First-principles data

1. hydroxyl-covered wurtzite-type ZnO(0001) bearing 5.6 bridge-bonded OH groups per square nanometer, surface Zn atom (bonded to 4 O; 1.3 Å below the adsorbate-free surface's top heavy atom) beside intact adsorbed iPrOH, surface concentration Γ = 0.92 nm⁻²: r2SCAN ΔSCF on r2SCAN+rVV10 geometries (remark: the slab has an unscreened polarization field; the slab's own field lowers the top's lines by roughly 0.2 eV against the substrate's; its calibration, in a metal, may not carry over; at best metastable, as a reacted form is lower; a bond of the surface opens) Zn 2p3/2 core ionization energy (relative to the vacuum level of the surface with no adsorbate, calibrated using one experimental peak) 1024.73 eV